A C atom (bonded to 3 H and O) of intact adsorbed MeOH on α-quartz SiO2(0001) with 9.7 F per nm² (coverage 0.70 per nm²) was studied in r2SCAN ΔSCF on r2SCAN+rVV10 geometries (remark: its lab check passed, but had no case like this), where its BE(C 1s) relative to E_vac of the surface prior to adsorption (single-line experimental calibration) equals 293.12 eV. Within r2SCAN ΔSCF on r2SCAN+rVV10 geometries, a C atom (in C4H12N2Ti; bonded to 3 H and N; C-N 1.44 Å) of the adsorbed product of the step Ti(NMe2)3* → Ti(NMe2)2* + NMe2* (earlier: Ti(NMe2)4 dissociates at its bond to NMe2) on Mo(110) (clean surface) (coverage = 0.89/nm2) (remark: its lab check passed, but had no case like this; the product may have lower forms; the hole is probably overscreened in this small cell) is found to have a C 1s BE (vs. E_F, one-point calibration to experiment) of 285.65 eV.